Simulation summary

Crystal; Space group; Theory; Heat of formation [eV/atom]
Ba₈Sr₇Bi₈In₈RhO₄₈; P1; B3LYP; -1.91
Bi; P6/mmm; r2SCAN meta-GGA; 0.12